First-principles data

| Crystal | Space group | Method | Result |
|---|---|---|---|
| TaVSbTe6 | P1 | r2SCAN+rVV10 | crystal density 7.00 g/cm^3; energy relative to competing phases 44 meV atom⁻¹; cohesion energy 3.78 eV per atom; DOS(E_F) 0.21 per eV per atom |
| lead indium sulfide (PbIn2S4) | Pnma | r²SCAN | magnetic moment 0.00 μB per atom |